First-principles data

harmonic transition-state theory on optB88-vdW//rev-vdW-DF2 run on transfer of one hydrogen atom from CH3CH2OH* to the surface, leaving CH3CHOH*, on Ru(0001) initially covered with 1.9 EtCp groups/nm², 1.59 nm² cell (remark: the same calculation in rev-vdW-DF2 missed its lab check on clean surfaces' barriers) finished: base-10 logarithm of the forward reaction rate constant in s⁻¹ at 200 °C = 2.9, base-10 logarithm of the forward reaction rate constant in s⁻¹ at 300 °C = 4.7, base-10 logarithm of the forward reaction rate constant in s⁻¹ at 400 °C = 5.9, base-10 logarithm of the per-site reverse rate constant in s⁻¹ at 300 °C and unit coverages = 3.2, log10 of the reactive sticking coefficient at 300 °C, neglecting site blocking by the layer = -5.9